Compound & Space group & Method & abs. cross section per particle volume (small sphere in water, 400–700 nm) [μm²/μm³] & abs. cross section per particle volume (small sphere in water, 700–1350 nm) [μm²/μm³] \\
\hline
LaAu$_{2}$Ga$_{2}$ & I4/mmm & r2SCAN & 26 & 5.2 \\